WC gives Ge1 Sn3 Te4 in P2/c (remark: doubtful: it includes the strain energy of another functional's geometry) a heat of formation of -0.26 eV per atom.
PET-MAD-S 1.6 (machine-learned potential) predicts that PbSi8C in R3m has a heat of formation of 0.38 eV per atom.
DFT-PBEsol predicts that AgCu2Sn4 in C2/m has a heat of formation of -0.01 eV per atom.
DFT-PBEsol predicts that Zr6AlGa2N3 in C2/m has a heat of formation of -1.21 eV per atom.
DFT-HSE06 predicts that Ag1 Fe4 Mn1 Se8 in F-43m (remark: not the ground state; doubtful: it includes the strain energy of another functional's geometry) has a heat of formation of -0.41 eV per atom.
DFT-PBEsol gives Co3 Cu3 Sn2 in Amm2 a heat of formation of 0.04 eV per atom.
DFT-HSE06 gives Ge3 Hf3 Ni1 Pt2 in P3m1 a heat of formation of -1.03 eV per atom.
r²SCAN+rVV10 gives Zr4PbC2Se in P-6m2 a heat of formation of -1.15 eV per atom.
DFT-HSE06 predicts that NaLi2Rh3Te6 in R-3 has a heat of formation of -0.79 eV per atom.
SCAN gives Mo2 Re1 S3 Se3 in P3m1 (remark: doubtful: it includes the strain energy of another functional's geometry) a heat of formation of -0.59 eV per atom.
MACE-MPA-0 (machine-learned potential) predicts that Lu4AuCu2Ga in R-3m has a heat of formation of -0.53 eV per atom.
SOGGA gives In2 N1 Sr4 in I41/amd (remark: doubtful: it includes the strain energy of another functional's geometry) a heat of formation of -0.53 eV per atom.
DFT-r2SCAN gives Al1 Ca1 Ga1 S1 Se2 Te1 in P1 (remark: doubtful: it includes the strain energy of another functional's geometry) a heat of formation of -1.17 eV per atom.
PET-OMat-S (machine-learned potential) predicts that Cu1 Sn1 Sr1 in P63/mmc has a heat of formation of -0.41 eV per atom.
MACE-MPA-0 (machine-learned potential) gives Al2 K1 O6 Ta1 in R-3 a heat of formation of -2.75 eV per atom.
DFT-PBEsol gives Fe1 Mn1 Se3 in Cmc21 a heat of formation of -0.34 eV per atom.